BeHgZn8Se6Te4 [No. 5] was studied in PET-OMat-S (machine-learned potential), where its shear modulus (Hill average) equals 24.24 GPa, its Young's modulus (Hill average) equals 62.47 GPa, its Poisson's ratio (Hill average) equals 0.288, its longitudinal speed of sound in a polycrystal equals 3.845 km/s, its transverse speed of sound in a polycrystal equals 2.096 km/s and its elastic Debye temperature equals 235.4 K.
Li2BaGeO4 [No. 121] was studied in PBEsol, where its shear modulus (Hill average) equals 36.08 GPa, its Young's modulus (Hill average) equals 94.71 GPa, its elastic constant C11 equals 141.9 GPa, its elastic constant C12 equals 65.66 GPa and its elastic constant C13 equals 57.83 GPa.
ordered HgS0.25Se0.75 [No. 25] was studied in Stillinger-Weber (force field), where its shear modulus (Hill average) equals 20.00 GPa, its Young's modulus (Hill average) equals 53.56 GPa, its Poisson's ratio (Hill average) equals 0.339, its longitudinal speed of sound in a polycrystal equals 3.176 km/s, its transverse speed of sound in a polycrystal equals 1.569 km/s and its elastic Debye temperature equals 174.0 K.
Within MACE-MPA-0 (machine-learned potential), MnTiF6 [No. 2] is found to have a shear modulus (Hill average) of 17.98 GPa, a Young's modulus (Hill average) of 45.30 GPa, a Poisson's ratio (Hill average) of 0.260, a longitudinal speed of sound in a polycrystal of 4.473 km/s, a transverse speed of sound in a polycrystal of 2.547 km/s and an elastic Debye temperature of 332.9 K.
Within SevenNet-0 (machine-learned potential), Ni3CuIn2 [No. 156] is found to have a shear modulus (Hill average) of 21.70 GPa, a Young's modulus (Hill average) of 61.50 GPa, an elastic constant C11 of 129.5 GPa, an elastic constant C12 of 116.6 GPa, an elastic constant C13 of 110.8 GPa and an elastic constant C33 of 202.0 GPa.
Within MACE-MPA-0 (machine-learned potential), Rh7Co [No. 139] is found to have a shear modulus (Hill average) of 146.6 GPa, a Young's modulus (Hill average) of 373.5 GPa, a Poisson's ratio (Hill average) of 0.274, a longitudinal speed of sound in a polycrystal of 6.373 km/s, a transverse speed of sound in a polycrystal of 3.553 km/s and an elastic Debye temperature of 489.5 K.
Within PET-OMAD-S (machine-learned potential), NbVO5 [P4/nmm] is found to have a shear modulus (Hill average) of 43.65 GPa, a Young's modulus (Hill average) of 111.6 GPa, an elastic constant C11 of 213.3 GPa, an elastic constant C12 of 59.97 GPa, an elastic constant C13 of 47.01 GPa and an elastic constant C33 of 90.17 GPa.
Within LDA, Cu2InGaSe4 [I-4] is found to have a shear modulus (Hill average) of 12.54 GPa, a Young's modulus (Hill average) of 33.37 GPa, an elastic constant C11 of 53.93 GPa, an elastic constant C12 of 43.26 GPa and an elastic constant C13 of 18.58 GPa.
LaCN2F [No. 63] was studied in SevenNet-0 (machine-learned potential), where its shear modulus (Hill average) equals 34.58 GPa, its Young's modulus (Hill average) equals 92.44 GPa, its Poisson's ratio (Hill average) equals 0.337, its longitudinal speed of sound in a polycrystal equals 5.364 km/s, its transverse speed of sound in a polycrystal equals 2.662 km/s and its elastic Debye temperature equals 373.8 K.
Sc2GeS4 [No. 12] was studied in MACE-MPA-0 (machine-learned potential), where its shear modulus (Hill average) equals 30.94 GPa, its Young's modulus (Hill average) equals 78.48 GPa, its Poisson's ratio (Hill average) equals 0.269, its longitudinal speed of sound in a polycrystal equals 5.558 km/s, its transverse speed of sound in a polycrystal equals 3.127 km/s and its elastic Debye temperature equals 370.8 K.
Within MACE-MPA-0 (machine-learned potential), ZnAsP [No. 156] is found to have a shear modulus (Hill average) of 9.92 GPa, a Young's modulus (Hill average) of 28.02 GPa, an elastic constant C11 of 88.45 GPa, an elastic constant C12 of 38.29 GPa, an elastic constant C13 of 38.86 GPa and an elastic constant C33 of 73.02 GPa.
Sn2Ge3Se2Te3 [No. 166] was studied in PET-OMat-S (machine-learned potential), where its shear modulus (Hill average) equals 26.26 GPa, its Young's modulus (Hill average) equals 66.10 GPa, its elastic constant C11 equals 76.97 GPa, its elastic constant C12 equals 23.78 GPa, its elastic constant C13 equals 35.42 GPa and its elastic constant C33 equals 67.89 GPa.
LiPd2Sb [No. 225] was studied in MACE-MPA-0 (machine-learned potential), where its shear modulus (Hill average) equals 28.82 GPa, its Young's modulus (Hill average) equals 78.58 GPa, its elastic constant C11 equals 110.6 GPa, its elastic constant C12 equals 88.45 GPa, its elastic constant C44 equals 53.49 GPa and its Poisson's ratio (Hill average) equals 0.363.
Within PET-OMat-S (machine-learned potential), Ba2FeIr4Ge3 [No. 115] is found to have a shear modulus (Hill average) of 42.88 GPa, a Young's modulus (Hill average) of 113.0 GPa, an elastic constant C11 of 157.8 GPa, an elastic constant C12 of 85.25 GPa, an elastic constant C13 of 81.41 GPa and an elastic constant C33 of 127.1 GPa.
Nb10Ge7 [P-31m] was studied in PET-MAD-S 1.6 (machine-learned potential), where its shear modulus (Hill average) equals 94.43 GPa, its Young's modulus (Hill average) equals 236.8 GPa, its elastic constant C11 equals 308.9 GPa, its elastic constant C12 equals 105.4 GPa, its elastic constant C13 equals 88.83 GPa and its elastic constant C33 equals 263.6 GPa.
Nb3W4Mo [P4/mmm] was studied in PET-OMat-S (machine-learned potential), where its shear modulus (Hill average) equals 78.91 GPa, its Young's modulus (Hill average) equals 213.3 GPa, its elastic constant C11 equals 382.8 GPa, its elastic constant C12 equals 170.7 GPa, its elastic constant C13 equals 168.1 GPa and its elastic constant C33 equals 375.1 GPa.
Within r2SCAN, In2Ga2PSb3 [No. 156] is found to have a shear modulus (Hill average) of 25.30 GPa, a Young's modulus (Hill average) of 64.97 GPa, an elastic constant C11 of 82.09 GPa, an elastic constant C12 of 36.52 GPa, an elastic constant C13 of 25.77 GPa and an elastic constant C33 of 112.8 GPa.
Within MACE-MPA-0 (machine-learned potential), InCu2SnBi [No. 12] is found to have a shear modulus (Hill average) of 12.09 GPa, a Young's modulus (Hill average) of 33.23 GPa, a Poisson's ratio (Hill average) of 0.374, a longitudinal speed of sound in a polycrystal of 2.691 km/s, a transverse speed of sound in a polycrystal of 1.206 km/s and an elastic Debye temperature of 142.9 K.
Within MACE-MPA-0 (machine-learned potential), MnBeSeTe [P3m1] is found to have a shear modulus (Hill average) of 16.36 GPa, a Young's modulus (Hill average) of 43.82 GPa, an elastic constant C11 of 65.21 GPa, an elastic constant C12 of 28.72 GPa, an elastic constant C13 of 32.12 GPa and an elastic constant C33 of 101.8 GPa.
Within MACE-MPA-0 (machine-learned potential), Mo2PtCo5 [Amm2] is found to have a shear modulus (Hill average) of 125.9 GPa, a Young's modulus (Hill average) of 323.0 GPa, a Poisson's ratio (Hill average) of 0.283, a longitudinal speed of sound in a polycrystal of 6.019 km/s, a transverse speed of sound in a polycrystal of 3.310 km/s and an elastic Debye temperature of 475.6 K.
Within PBEsol, wurtzite Si0.5Ge0.5 is found to have a shear modulus (Hill average) of 56.03 GPa, a Young's modulus (Hill average) of 136.9 GPa, an elastic constant C11 of 166.2 GPa, an elastic constant C12 of 46.41 GPa and an elastic constant C13 of 30.54 GPa.
Within MACE-MPA-0 (machine-learned potential), Mg4Sc5Ni [No. 123] is found to have a shear modulus (Hill average) of 25.19 GPa, a Young's modulus (Hill average) of 65.09 GPa, an elastic constant C11 of 101.8 GPa, an elastic constant C12 of 21.27 GPa, an elastic constant C13 of 45.49 GPa and an elastic constant C33 of 53.47 GPa.
Within SevenNet-0 (machine-learned potential), Sr2ZrHfO6 [No. 14] is found to have a shear modulus (Hill average) of 83.48 GPa, a Young's modulus (Hill average) of 212.1 GPa, a Poisson's ratio (Hill average) of 0.270, a longitudinal speed of sound in a polycrystal of 6.451 km/s, a transverse speed of sound in a polycrystal of 3.621 km/s and an elastic Debye temperature of 496.5 K.
MoCo4Ga3 [No. 139] was studied in PET-OMat-S (machine-learned potential), where its shear modulus (Hill average) equals 73.64 GPa, its Young's modulus (Hill average) equals 193.1 GPa, its elastic constant C11 equals 289.4 GPa, its elastic constant C12 equals 93.84 GPa, its elastic constant C13 equals 133.5 GPa and its elastic constant C33 equals 233.3 GPa.